Zr2V2C3 (space group C2/m) was studied in DFT (r2SCAN), where its intrinsic London penetration depth equals 82 nm, its ξ$_{0}$ (clean limit, r2SCAN + any SOC correction) equals 715 nm, its λ⟨ω²⟩ (r2SCAN, with any SOC correction) equals 617 meV² and its Allen-Dynes logarithmic average frequency ω$_{ln}$ (r2SCAN, any SOC correction included) equals 26.2 meV.
Within DFT (r2SCAN), the lanthanum scandium silicide LaScSi$_{3}$ (space group Cmcm, #63) is found to have an intrinsic London penetration depth of 72 nm, a ξ$_{0}$ (clean limit, r2SCAN + any SOC correction) of 2577 nm, a λ⟨ω²⟩ (r2SCAN, with any SOC correction) of 305 meV² and an Allen-Dynes logarithmic average frequency ω$_{ln}$ (r2SCAN, any SOC correction included) of 23.2 meV.